DFT results

SrCaNI [#166] / DFT-PBEsol / bulk modulus B0: 51 GPa
Ta3Cu [#65] / DFT-PBEsol / bulk modulus B0: 197 GPa
PtPd2Al [#123] / hybrid DFT (HSE06) / bulk modulus B0: 199 GPa
ordered PbS0.75Se0.25 [#12] / PET-OMat-S (machine-learned potential) / bulk modulus B0: 49 GPa